Within WC, HfTa4NbC6 (P3m1) is found to have an E_f of -0.74 eV atom⁻¹.

In₂N₅Sc₂Y (R3m) was studied in PBE, where its E_f equals -0.95 eV atom⁻¹.